DFT results

crystal; space group; method; remark; mixing energy relative to Pd5Au and Pd5Ag in the P4/mmm structure [meV/atom]
Pd10AgAu; P4/mmm, tetragonal; HSE06 hybrid DFT; doubtful: it includes the strain energy of another functional's geometry; -3.614